Formula  System  Method  Remark  Initial-state O 1s binding-energy shift (relative to its element's mean in the defect-free film) [eV]  Initial-state O 1s binding-energy shift (relative to the same atom without the defect) [eV]
amorphous InGaZnO4  O atom (bonded to 1 In, 1 Ga and 2 Zn; 2.98 Å from the defect) at an O vacancy holding one H (charge -1; as H on metal; the missing O was bonded to 1 In and 3 Zn; nearest metals Zn at 1.7 Å, Zn at 1.9 Å, Zn at 2.6 Å, In at 3.1 Å and Ga at 3.3 Å)  r2SCAN  not checked against measurements; a learned potential made the glass; metals trap two of the electrons, and in HSE06 such forms are almost never as stable as charge +1; without the cell's charged background, about 0.2 eV higher per unit of positive charge; with the core hole its sign may differ  0.34  0.18